## Ba2In2O5 in #46
r2SCAN (on a learned potential's structures, which DFT didn't relax again where its forces were small, with any size correction from that potential's own relaxations) results
remark: here with no correction for the supercell's size
Em (O vacancy, 3D): 0.97 eV

## Zn3Be13O16 in #217, ion: O, by: vacancy, directions: 3
r2SCAN (on a learned potential's structures, which DFT didn't relax again where its forces were small, with any size correction from that potential's own relaxations) results
Em (O vacancy, 3D): 0.83 eV

## LuY3Ti4O14 in R-3m, ion: O, by: vacancy, directions: 3
r2SCAN (on a learned potential's structures, which DFT didn't relax again where its forces were small, with any size correction from that potential's own relaxations) results
Em (O vacancy, 3D): 0.69 eV

## CaCo3Ti4O12 in Im-3, ion: O, by: vacancy, directions: 3
r2SCAN+U (on a learned potential's structures, which DFT didn't relax again where its forces were small, with any size correction from that potential's own relaxations) results
Em (O vacancy, 3D): 0.82 eV

## scheelite LuVO4, ion: O, by: vacancy, directions: 3
r2SCAN+U (on a learned potential's structures, which DFT didn't relax again where its forces were small, with any size correction from that potential's own relaxations) results
Em (O vacancy, 3D): 1.09 eV

## A-site-ordered perovskite SrCu3Ti4O12, ion: O, by: vacancy, directions: 3
r2SCAN+U (on a learned potential's structures, which DFT didn't relax again where its forces were small, with any size correction from that potential's own relaxations) results
Em (O vacancy, 3D): 0.84 eV

## Ba2YInO5 in #46, ion: O, by: vacancy, directions: 3
r2SCAN (on a learned potential's structures, which DFT didn't relax again where its forces were small, with any size correction from that potential's own relaxations) results
remark: here with no correction for the supercell's size
Em (O vacancy, 3D): 1.00 eV

## Ce7Cu2O16 in #70, ion: O, by: vacancy, directions: 3
r2SCAN+U (on a learned potential's structures, which DFT didn't relax again where its forces were small, with any size correction from that potential's own relaxations) results
remark: here with no correction for the supercell's size
Em (O vacancy, 3D): 0.51 eV

## CdTiO3 in Pnma, ion: O, by: vacancy, directions: 3
r2SCAN+U (on a learned potential's structures, which DFT didn't relax again where its forces were small, with any size correction from that potential's own relaxations) results
remark: here with no correction for the supercell's size
Em (O vacancy, 3D): 0.44 eV